Simulation summary

With r2SCAN, we obtain for zinc fluorozirconate (ZnZrF6) (space group R-3, no. 148) a calculated band gap of 6.64 eV. With PBEsol+SOC, we obtain for NiCuAl (space group Cmcm, no. 63) a calculated band gap of 0.00 eV. Calculations on NiPdO2 (space group I4122) with SCAN+rVV10 yield a calculated band gap of 0.00 eV. With HSE06, we obtain for Ba3In2As3P (space group C2, no. 5) a calculated band gap of 1.49 eV.